Computed values

| formula | symmetry | case | expt. | functional | remark | result |
|---|---|---|---|---|---|---|
| RbInTe2 | - | (101) film, about 8 Å thick, with K for the outermost Rb | - | rVV10 | - | E_vac − E_VBM 4.84 eV |
| PtPdSe2S2 | P-1 | Br substituting for Se (next to 2 Pt and 1 Se), 25% Br | - | WC | doubtful | total spin moment ms of the cell 0.014 μ_B; maximum site-projected spin moment 0.007 μ_B |
| Hg2AsI | #160 | (11-20) face, film thickness 4.4 Å | - | LDA | - | EA 3.82 eV |
| Ga3Al2Sb5 | #44 | (100) face, film thickness 8.7 Å | - | HSE06 | - | EA 3.77 eV |
| Ga4Se3S | #156 | Zn on the Ga site (Zn_Ga) (site 4 of 4), biaxial ε∥ = +2% on (0001), doping level 1/16 | - | vdW-DF-cx | doubtful: it includes the strain energy of another functional's geometry | energy of substitution 0.75 eV |
| PtZnO2 | P4/nmm | sheet, 1 layer | - | GGA-PBE | - | EA 5.05 eV |
| B3 BeS | - | (110) face, film thickness 15.5 Å | bulk BeS (F-43m): band gap 5.5 eV | HSE06@PBE | - | theoretical bandgap 3.79 eV |
| PtNi3Si4 | R3 | Ge substituting for Si (next to 6 Ni, 1 Pt and 6 Si), 25% Ge | - | r²SCAN | - | density of states within about 0.4 eV of the Fermi energy 0.354 states/eV per atom |
| InAuSb2 | #156 | Hg on the Au site (Hg_Au), 1/9 substitution | - | r²SCAN | - | unit-cell parameter a 4.369 angstrom; cell parameter along the c axis 7.753 angstrom; ⟨d⟩ from the doped site to its 4 NNs 2.872 angstrom; ΔV_atom/V_atom 1.072 % |
| GaAl4As5 | #44 | (100) face, film thickness 4.1 Å | - | GGA-PBE | - | γ_surf 0.55 J/m2 |
| AgMg2GaSe4 | #31 | - | - | r²SCAN | - | conduction-band effective mass 0.18 mₑ |
| HfPtSi2 | Pmn21 | - | - | GGA-PBE | - | unit-cell parameter a 4.107 angstrom; b-axis length 5.774 angstrom; cell parameter along the c axis 5.297 angstrom; D_calc 11.36 g/cm^3; avg. NN distance rNN 2.596 angstrom; separation of the closest pair of atoms 2.539 angstrom |